First-principles data

1. PbLaScO4 (I4mm, No. 107): PBEsol hole effective mass (harmonic mean over directions) 0.845 m₀
2. Li2EuSiO4 (P3_121, No. 152): PBE+U lattice parameter along the a axis 5.075 Å, c lattice constant 12.56 Å